Calculated properties

Within harmonic transition-state theory on RPBE//rev-vdW-DF2, adsorbed Si₃H₈ + adsorbed Br → adsorbed SiH₃SiH₂SiH₂ + adsorbed HBr on Si-terminated NbSi₂(101̄2) (remark: only an estimate, as no saddle converged) is found to have a log10 of the forward rate constant in s⁻¹ (200 °C, per site at unit coverages) of -1.2, a log10 of the forward rate constant in s⁻¹ (300 °C, per site at unit coverages) of 1.5, a log10 of the forward rate constant in s⁻¹ (400 °C, per site at unit coverages) of 3.4 and a log10 of the backward rate constant in s⁻¹ (300 °C, per site at unit coverages) of 6.9.